HSE06 gives zincblende gallium arsenide a Ga-As bond length (4 nearest As atoms) of 2.45 Å and a longitudinal force constant Φ_L(Ga–As) for the 4 As atoms nearest to Ga of 6.1 eV/Å².